BaMgAg2Si [I-4m2, No. 119] / PET-MAD-S 1.6 (machine-learned potential) / elastic constant C44: 26.24 GPa / Poisson's ratio (Hill average): 0.311 / longitudinal speed of sound in a polycrystal: 3.836 km/s / transverse speed of sound in a polycrystal: 2.010 km/s / elastic Debye temperature: 233.0 K
Pt2NiIn [P4/mmm, No. 123] / PET-OMat-S (machine-learned potential) / elastic constant C44: 73.47 GPa / Poisson's ratio (Hill average): 0.344 / longitudinal speed of sound in a polycrystal: 4.142 km/s / transverse speed of sound in a polycrystal: 2.019 km/s / elastic Debye temperature: 270.7 K
Ge5S2Se2Te [R3m, No. 160] / PET-OMat-S (machine-learned potential) / elastic constant C44: 26.80 GPa / Poisson's ratio (Hill average): 0.260 / longitudinal speed of sound in a polycrystal: 3.482 km/s / transverse speed of sound in a polycrystal: 1.984 km/s / elastic Debye temperature: 228.6 K
Mo2Zn [P-3m1] / SevenNet-l3i5 (machine-learned potential) / elastic constant C44: 27.44 GPa / Poisson's ratio (Hill average): 0.407 / longitudinal speed of sound in a polycrystal: 4.971 km/s / transverse speed of sound in a polycrystal: 1.969 km/s / elastic Debye temperature: 266.9 K
KCa2InBr6 [R3, No. 146] / MACE-MPA-0 (machine-learned potential) / elastic constant C44: 10.21 GPa / Poisson's ratio (Hill average): 0.323 / longitudinal speed of sound in a polycrystal: 2.932 km/s / transverse speed of sound in a polycrystal: 1.500 km/s / elastic Debye temperature: 151.2 K
K2CdCl2Br2 [I4/mmm, No. 139] / PET-OMat-S+D3(BJ) (machine-learned potential) / elastic constant C44: 2.94 GPa / Poisson's ratio (Hill average): 0.359 / longitudinal speed of sound in a polycrystal: 3.103 km/s / transverse speed of sound in a polycrystal: 1.456 km/s / elastic Debye temperature: 154.4 K
InAl4Sb5 [R3m, No. 160] / PET-OMat-S (machine-learned potential) / elastic constant C44: 22.17 GPa / Poisson's ratio (Hill average): 0.269 / Vickers hardness (empirical estimate): 3.741 GPa / longitudinal speed of sound in a polycrystal: 4.221 km/s / transverse speed of sound in a polycrystal: 2.374 km/s / elastic Debye temperature: 249.3 K
Y2ScInN4 [P4/mmm, No. 123] / BEEF-vdW / elastic constant C44: 119.4 GPa / Poisson's ratio (Hill average): 0.214 / longitudinal speed of sound in a polycrystal: 7.160 km/s / transverse speed of sound in a polycrystal: 4.319 km/s / elastic Debye temperature: 593.5 K
Co4Pd5 [I4/mmm, No. 139] / MACE-MPA-0 (machine-learned potential) / elastic constant C44: 110.6 GPa / Poisson's ratio (Hill average): 0.323 / longitudinal speed of sound in a polycrystal: 5.076 km/s / transverse speed of sound in a polycrystal: 2.596 km/s / elastic Debye temperature: 361.9 K
ZrNbAl [P6_3/mmc, No. 194] / SevenNet-l3i5 (machine-learned potential) / elastic constant C44: 11.09 GPa / Poisson's ratio (Hill average): 0.436 / longitudinal speed of sound in a polycrystal: 5.020 km/s / transverse speed of sound in a polycrystal: 1.694 km/s / elastic Debye temperature: 215.3 K
NbPd2Pt [P4/mmm] / MACE-MPA-0 (machine-learned potential) / elastic constant C44: 78.01 GPa / Poisson's ratio (Hill average): 0.322 / longitudinal speed of sound in a polycrystal: 4.661 km/s / transverse speed of sound in a polycrystal: 2.390 km/s / elastic Debye temperature: 317.3 K
K2HfCl4Br2 [I4/m, No. 87] / PET-OMAD-S (machine-learned potential) / elastic constant C44: 4.74 GPa / Poisson's ratio (Hill average): 0.302 / longitudinal speed of sound in a polycrystal: 2.221 km/s / transverse speed of sound in a polycrystal: 1.182 km/s / elastic Debye temperature: 127.8 K
La3In2Al [P-3m1] / MACE-MPA-0 (machine-learned potential) / elastic constant C44: 14.76 GPa / Poisson's ratio (Hill average): 0.336 / longitudinal speed of sound in a polycrystal: 3.370 km/s / transverse speed of sound in a polycrystal: 1.673 km/s / elastic Debye temperature: 180.3 K
Ni2PtMn [P4/mmm] / MACE-MPA-0 (machine-learned potential) / elastic constant C44: 131.8 GPa / Poisson's ratio (Hill average): 0.283 / longitudinal speed of sound in a polycrystal: 5.340 km/s / transverse speed of sound in a polycrystal: 2.936 km/s / elastic Debye temperature: 415.9 K
Cd3Zn2S4Te [R3m, No. 160] / Stillinger-Weber (force field) / elastic constant C44: 31.99 GPa / Poisson's ratio (Hill average): 0.286 / longitudinal speed of sound in a polycrystal: 5.078 km/s / transverse speed of sound in a polycrystal: 2.780 km/s / elastic Debye temperature: 318.0 K
In3P2As [P63mc] / PET-MAD-S 1.6+D3(BJ) (machine-learned potential) / elastic constant C44: 23.18 GPa / Poisson's ratio (Hill average): 0.309 / Vickers hardness (empirical estimate): 4.246 GPa / longitudinal speed of sound in a polycrystal: 4.473 km/s / transverse speed of sound in a polycrystal: 2.352 km/s / elastic Debye temperature: 263.6 K
Rb2NaLiSe2 [P-4m2] / PET-MAD-S 1.6 (machine-learned potential) / elastic constant C44: 10.24 GPa / Poisson's ratio (Hill average): 0.278 / longitudinal speed of sound in a polycrystal: 3.386 km/s / transverse speed of sound in a polycrystal: 1.878 km/s / elastic Debye temperature: 203.1 K
RbLaSSe [R3m, No. 160] / PET-OMat-S (machine-learned potential) / elastic constant C44: 18.26 GPa / Poisson's ratio (Hill average): 0.253 / longitudinal speed of sound in a polycrystal: 3.761 km/s / transverse speed of sound in a polycrystal: 2.164 km/s / elastic Debye temperature: 223.3 K
WCu4 [I4/mmm] / DFT-PBEsol / elastic constant C44: 114.1 GPa / Poisson's ratio (Hill average): 0.331 / longitudinal speed of sound in a polycrystal: 4.986 km/s / transverse speed of sound in a polycrystal: 2.508 km/s / elastic Debye temperature: 363.0 K
K2NaAs [F-43m, No. 216] / DFT-PBEsol / elastic constant C44: 8.98 GPa / Poisson's ratio (Hill average): 0.317 / longitudinal speed of sound in a polycrystal: 3.349 km/s / transverse speed of sound in a polycrystal: 1.734 km/s / elastic Debye temperature: 189.7 K
AgCuBi [I4mm] / PET-OMAD-S (machine-learned potential) / elastic constant C44: 16.92 GPa / Poisson's ratio (Hill average): 0.416 / longitudinal speed of sound in a polycrystal: 3.073 km/s / transverse speed of sound in a polycrystal: 1.167 km/s / elastic Debye temperature: 147.3 K
TiPdAu [I4mm, No. 107] / MACE-MPA-0 (machine-learned potential) / elastic constant C44: 70.35 GPa / Poisson's ratio (Hill average): 0.326
NaBeSb [P-6m2, No. 187] / DFT-PBEsol / elastic constant C44: 5.65 GPa / Poisson's ratio (Hill average): 0.270
Zr2MoC2N [P-3m1, No. 164] / PET-OMAD-S (machine-learned potential) / elastic constant C44: 192.5 GPa / Poisson's ratio (Hill average): 0.246 / longitudinal speed of sound in a polycrystal: 7.815 km/s / transverse speed of sound in a polycrystal: 4.536 km/s / elastic Debye temperature: 664.5 K
Pb4SnSe2Te3 [R3m, No. 160] / GFN1-xTB (tight binding) / elastic constant C44: 113.4 GPa / Poisson's ratio (Hill average): 0.281 / longitudinal speed of sound in a polycrystal: 4.296 km/s / transverse speed of sound in a polycrystal: 2.371 km/s / elastic Debye temperature: 260.8 K
Ge2SnN4 [R3m, No. 160] / PET-MAD-S 1.6 (machine-learned potential) / elastic constant C44: 118.6 GPa / Poisson's ratio (Hill average): 0.247 / Vickers hardness (empirical estimate): 19.48 GPa / longitudinal speed of sound in a polycrystal: 7.463 km/s / transverse speed of sound in a polycrystal: 4.328 km/s / elastic Debye temperature: 642.6 K
Cu2Au7 [P-31m, No. 162] / PET-OMat-S (machine-learned potential) / elastic constant C44: 21.66 GPa / highest zone-centre vibration of the computed cell: 163.6 cm⁻¹ / Poisson's ratio (Hill average): 0.440 / longitudinal speed of sound in a polycrystal: 3.065 km/s / transverse speed of sound in a polycrystal: 1.000 km/s / elastic Debye temperature: 132.4 K
BaFeSO6 [P312] / DFT-PBEsol / elastic constant C44: 41.27 GPa / largest spin moment on one atom: 1.590 μB / Poisson's ratio (Hill average): 0.307 / longitudinal speed of sound in a polycrystal: 6.437 km/s / transverse speed of sound in a polycrystal: 3.395 km/s / elastic Debye temperature: 488.4 K
AgTl3P2Se2 [P-4m2] / PET-OMAD-S (machine-learned potential) / elastic constant C44: 26.89 GPa / Poisson's ratio (Hill average): 0.325 / longitudinal speed of sound in a polycrystal: 3.348 km/s / transverse speed of sound in a polycrystal: 1.704 km/s / elastic Debye temperature: 187.7 K
Cd3Mg2SeTe4 [R3m, No. 160] / PET-OMat-S (machine-learned potential) / elastic constant C44: 10.05 GPa / Poisson's ratio (Hill average): 0.347 / longitudinal speed of sound in a polycrystal: 3.311 km/s / transverse speed of sound in a polycrystal: 1.602 km/s / elastic Debye temperature: 165.0 K
Ga4Al2AsSb5 [P3m1, No. 156] / DFT-PBEsol / elastic constant C44: 27.44 GPa / Poisson's ratio (Hill average): 0.263 / Vickers hardness (empirical estimate): 4.600 GPa / longitudinal speed of sound in a polycrystal: 4.325 km/s / transverse speed of sound in a polycrystal: 2.453 km/s / elastic Debye temperature: 268.1 K
Nb4Li3 [P6/mmm, No. 191] / MACE-MPA-0 (machine-learned potential) (remark: doubtful: the cell is unstable against strain in DFT) / elastic constant C44: 28.99 GPa / Poisson's ratio (Hill average): 0.341 / longitudinal speed of sound in a polycrystal: 4.576 km/s / transverse speed of sound in a polycrystal: 2.245 km/s / elastic Debye temperature: 297.1 K